Compound	Symmetry	System	Method	Result
C8H12	C2/c, #15	at 6 GPa	GLLB-SC	effective mass of electrons 1.03 m_0
MnFe5In4	P4/mmm, #123	-	LDA	V/N 13.8 Å³/atom
Y4S3O4	Amm2	at 3 GPa	r²SCAN	V/N 16.4 Å³/atom
C22H14N2	P21/c, #14	at 4.5 GPa	PET-MAD-S 1.6+D3(BJ) (machine-learned potential)	lowest optical phonon frequency at Γ (imaginary shown as negative) 57.81 cm⁻¹
Hf3RhCo2Al3	P-62m, #189	-	r²SCAN-L	V/N 15.8 Å³/atom
LiBaPb3B3N6	R-3m, #166	-	LAK	theoretical Eg^dir 1.830 eV
K2AlH5	P4/mmm, #123	-	vdW-DF-cx	direction-averaged hole mass mh (harmonic mean) 0.887 m_0; Hill shear modulus 16.31 GPa; E_VRH 39.14 GPa; C11 45.60 GPa; C12 1.05 GPa
Cu2ZnGeTe4	I-4	+1% uniaxial strain along [001]	PBEsol	V/N 26.8 Å³/atom
CuAl6	I4/mmm, #139	-1.5% biaxial strain in the (001) plane	EAM (force field)	strain energy Es 2.643 meV/atom; mean biaxial stress (tension positive) -1.952 GPa
Mg3Nb2O8	C2/m	-	r²SCAN	threshold energy for strong absorption (10 per micrometer) 5.294 eV; reflectivity at 589 nm 11.45 %; refractive index at a wavelength of 589 nm 2.023; 589 nm extinction coefficient 0.000; refractive index at a wavelength of 193 nm 2.205; 193 nm extinction coefficient 0.988
TiSiC2	P63mc, #186	-	MACE-MPA-0 (machine-learned potential)	V/N 11.9 Å³/atom
La3BiSe2	P-3m1	-	PBEsol	formation energy from the elements -1.69 eV per atom
Zr2IrCo	R-3m, #166	-	MACE-MPA-0 (machine-learned potential)	formation energy from the elements -0.56 eV per atom
BaCe4Y4	I4/mmm, #139	-	r²SCAN	density of electronic states g(E) within roughly 0.2 eV on either side of the Fermi level 2.109 states/eV per atom; Hill shear modulus 18.86 GPa; E_VRH 46.76 GPa; C11 65.54 GPa; C12 1.53 GPa; C13 23.01 GPa
Sc2GeO4	R-3m, #166	at 1.5 GPa	LDA	theoretical Eg^dir 2.196 eV
CV2	P-3m1, #164	-1.2% uniaxial strain along [0001]	GFN1-xTB (tight binding)	strain energy Es 0.129 meV/atom; σ (uniaxial, tension positive) -2.181 GPa